CCHC* → CHC* + C* on O/Rh(211) (O precoverage = 19.7 nm⁻²), slab cell with a surface area of 1.07 nm²; RPBE//rev-vdW-DF2 (remark: the surface itself rearranges; the layer rearranges into a higher form than its reference, and a lower one may exist; may include a further rebuilding of the surface); activation barrier from the adsorbed reactant: 2.14 eV
reaction Ru(dmpd)2* → Ru(CH3C(CH)CHC(CH2)CH3)(dmpd)* + H* on Ru(10-15) precovered with 11.8 H per nm², 1.69 nm² cell, dmpd: 2,4-dimethylpentadienyl; rev-vdW-DF2 (remark: this method missed its lab check on clean surfaces' barriers; an adsorbed state may be short-lived); activation barrier from the adsorbed reactant: 0.02 eV